crystal, symmetry, method, electron density-of-states effective mass [m_0], electron effective mass in the lightest direction [m_0], effective electron mass m_n* in the direction of largest mass [m_0], vertical energy gap from the conduction band edge to the next band up [eV], valence-band DOS effective mass [m_0], effective hole mass m_h* along the direction of smallest mass [m_0]
tetragonal Tl2MoSe4 (thallium molybdenum selenide), "I-42m, No. 121", r2SCAN, 1.88, 0.75, 4.55, 0.18, 2.50, 1.00
tetragonal MgO6Sr2Te, -, r2SCAN, 0.44, 0.43, 0.47, 2.66, 7.09, 1.15